First-principles data

When an In atom (bonded to 6 O; 3.95 Å from the defect) at an O vacancy holding one H (charge +1; as H on metal; the missing O was bonded to 2 Ga and 1 Zn; nearest metals Ga at 1.8 Å, Zn at 1.8 Å, Ga at 2.9 Å, Zn at 3.8 Å and Ga at 3.9 Å) in InGaZnO4 (amorphous) is calculated with HSE06 on r2SCAN geometries (remark: such values missed their lab check, which had only other elements; a learned potential made the glass), the C_Q(¹¹⁵In) is -270 MHz.